First-principles data

crystal	symmetry	case	theory	C11 [GPa]	C12 [GPa]	C13 [GPa]	C33 [GPa]
scandium gallium aluminum nitride ScGaAlN3	#156	constrained to the ScInAlN3 lattice	DFT (PBEsol)	322.1	89.83	18.99	386.4